Calculated properties

PET-MAD-S 1.6 (machine-learned potential) predicts that a neutral Ag-on-Y antisite defect in YScAgCu in P4mm (32-atom host supercell, chemical potentials taken from the elemental phases) has a formation energy E_f of 0.56 eV.
r2SCAN+rVV10 predicts that substitutional Mo on the Nb site in FeNbGe2 in P4/nmm (substituted fraction x = 1/8) has an electronic DOS in a window of about ±0.4 eV centered on the Fermi energy of 0.386 states/eV per atom, a spin polarization around the Fermi energy of -38.56 %, a total spin moment per cell of 23.31 Bohr magnetons and a highest spin moment of any atom of 2.865 Bohr magnetons.
DFT (LDA) gives Rh3Ni (110) in Pmmm (film 6.5 angstroms in thickness) (remark: doubtful: the smearing may have much effect on the result) a highest spin moment of any atom of 0.015 Bohr magnetons.
r2SCAN+D3(BJ) gives substitutional As on the S site (site 3 of 4) in W2MoVS8 in Imm2 (substituted fraction x = 1/16) an a-axis lattice constant of 3.182 angstrom, a lattice parameter b of 24.16 angstrom, a lattice parameter c of 5.520 angstrom, an average distance from the dopant site to its 3 nearest neighbors of 2.532 angstrom and a volume change per atom of 0.166 %.